First-principles data

1. BaSrIn (space group F-43m), (110) surface, 5.8 Å film: MACE-MPA-0 (machine-learned potential) surface formation energy 0.3 J m⁻²
2. CaYIr, (110)-oriented slab, ca. 7 Å thick, outermost calcium exchanged for strontium: vdW-DF2 vacuum work function 2.2 eV